La5Lu3Hf8O28 [R32] by r²SCANh -> theoretical least direct gap 5.32 eV, theoretical band gap with spin-orbit coupling 5.24 eV, density 8.52 g/cm³, energy above competing phases 33 meV/atom
AgBaNdTe3 [Cmcm] by PBE (remark: 4f levels left out) -> theoretical least direct gap 1.01 eV